manganese(III) sulphate (Mn$_{2}$(SO$_{4}$)$_{3}$) [R$\bar{3}$, #148], at 300 kelvin by r2SCAN+U → Γ$_{4ph}$ as a percentage of Γ$_{total}$ for heat-carrying phonons 10, percentage of lattice thermal conductivity from wave-like tunnelling 17
LiB(OH)4 [Pbca], at 300 K by DFT (r2SCAN) → Γ$_{4ph}$ as a percentage of Γ$_{total}$ for heat-carrying phonons 10, percentage of lattice thermal conductivity from wave-like tunnelling 18
La$_{2}$C$_{3}$N$_{6}$ [C2/m, #12], at 300 kelvin by DFT (r2SCAN) → Γ$_{4ph}$ as a percentage of Γ$_{total}$ for heat-carrying phonons 8, percentage of lattice thermal conductivity from wave-like tunnelling 4
SrVHTeO6 [P21/c], at 300 K by DFT (r2SCAN) → Γ$_{4ph}$ as a percentage of Γ$_{total}$ for heat-carrying phonons 7, percentage of lattice thermal conductivity from wave-like tunnelling 25
NaLa$_{2}$C$_{3}$O$_{9}$F [P$\bar{6}$m2, #187], at 300 kelvin by DFT (r2SCAN) → Γ$_{4ph}$ as a percentage of Γ$_{total}$ for heat-carrying phonons 15, percentage of lattice thermal conductivity from wave-like tunnelling 12
NaZn(CO$_{3}$)(OH) [Pc, #7], at 300 kelvin by DFT (r2SCAN) → Γ$_{4ph}$ as a percentage of Γ$_{total}$ for heat-carrying phonons 12, percentage of lattice thermal conductivity from wave-like tunnelling 18
BaNiS$_{2}$O$_{8}$ [C2/m, #12], at 300 kelvin by r2SCAN+U → Γ$_{4ph}$ as a percentage of Γ$_{total}$ for heat-carrying phonons 9, percentage of lattice thermal conductivity from wave-like tunnelling 15
LaSO$_{4}$Cl [P2$_{1}$/c, #14], at 300 kelvin by DFT (r2SCAN) → Γ$_{4ph}$ as a percentage of Γ$_{total}$ for heat-carrying phonons 14, percentage of lattice thermal conductivity from wave-like tunnelling 32